PBE+D3(BJ) gives nickel phosphorus trisulfide (C2/m) (remark: not the ground state) a theoretical electronic band gap of 0.0 eV. As measured, NiPS3 (C2/m) has an optical gap of 1.6 eV (monoclinic).